Computed values

Q: What does HSE06 give for orthorhombic VTaS$_4$ (Pnc2, orthorhombic) (remark: doubtful: it includes the strain energy of another functional's geometry)?
A: The energy relative to the P2/c order is 6.430 meV/atom.

Task: estimate the PBEsol result for orthorhombic indium tantalate (Pnc2, orthorhombic).
Answer: energy relative to the P2/c order 29.15 meV/atom

Task: estimate the r2SCAN+rVV10 result for InNbO4 (Cc).
Answer: energy relative to the P2/c order 63.33 meV/atom

Q: What does HSE06 give for orthorhombic In$_4$HgTe$_3$ (Fmmm, orthorhombic) (remark: doubtful: it includes the strain energy of another functional's geometry)?
A: The energy relative to the P2/c order is 55.09 meV/atom.

Task: estimate the HSE06 result for orthorhombic ordered Sn$_{0.75}$Ge$_{0.25}$Te (Fmmm, orthorhombic) (remark: doubtful: it includes the strain energy of another functional's geometry).
Answer: energy relative to the P2/c order 2.512 meV/atom